β-Si3N4(10-10) with 4.5 NH2 and 4.5 NH per nm², after adsorbing 0.8 HCl per nm², 1.32 nm² cell | rev-vdW-DF2//r²SCAN+rVV10 | surface-modification-induced change in vacuum level relative to the electrostatic potential at the slab center 0.40 eV